Computed values

| Formula | Symmetry | Case | Method | Lowest optical phonon frequency at Γ (imaginary shown as negative) [1/cm] |
|---|---|---|---|---|
| CaSrSb | I4/mmm, #139 | at 8 GPa | r2SCAN | 70.58 |
| AgNiMg$_2$ | P4/mmm, #123 | - | LDA | 115.7 |
| GaIn$_3$ | Pm$\bar{3}$m, #221 | - | PBEsol | 53.48 |
| Rb2PbF2Cl2 | I4/mmm | on the lattice of Cs2PbF2Cl2 | r2SCAN | -49.49 |